r2SCAN (VASP) predicts that substitutional P on the Ge site at the I3 (T2) (0001) stacking fault in germanium (space group P6_3/mmc) (charge q = +1, vs. the same site in the bulk crystal) (remark: not checked against measurements) has a site energy (1.2 Å from the fault's middle, in hexagonal stacking) of 0.004 eV, a site energy (2.1 Å from the fault's middle, in cubic stacking) of 0.003 eV, a site energy (4.5 Å from the fault's middle, in cubic stacking) of 0.003 eV, a site energy (5.3 Å from the fault's middle, in hexagonal stacking) of 0.010 eV and a site energy (11.1 Å from the fault's middle, in hexagonal stacking) of 0.001 eV. r2SCAN+rVV10 predicts that the reaction P-O + NH3 → P-NH2 + H-O of one molecule with one P-O bond in phosphorus-doped oxide (PSG) with 1 P per 8 Si (Si32P4O74 cell) (single representative site, bond length 1.56 Å, bond angle 143° at the leaving O, nearest neighbors 4 O for the attacked P and 1 P and 1 Si for the leaving O) (remark: the glass is a bond-switching model) has a theoretical gap of the cell at Γ (before the molecule comes) of 5.85 eV, a theoretical gap of the cell at Γ (with the molecule beside it, before it reacts) of 5.71 eV and a theoretical gap of the cell at Γ (in the product) of 5.54 eV. ωB97M-V//ωB97X-D3(BJ) predicts that gaseous Si2H5 (name: disilanyl radical) has an adiabatic ionization energy of 7.50 eV. r2SCAN+rVV10 predicts that Pca2₁ ZrO2 with 3.12% Ca on cation sites, compensated by vacancies on 1.56% of O sites (film constrained in plane to the (111) net of the polar phase, biaxially strained by +3%, own lowest-energy orientation, alloy modeled by one Zr31CaO63 SQS) (remark: not checked against measurements) has an energy relative to the polar Pca21 film of 0.0 meV per formula unit.